DFT results

Formula & Space group & Functional & Result \\
\hline
Ti2Al3 & C2/m & DFT (PBEsol) & average volume per atom 16 Å³/atom \\
Mg₇ZnSn₄ & P4̄3m & hybrid DFT (HSE06) & computed energy band gap 0.0 eV \\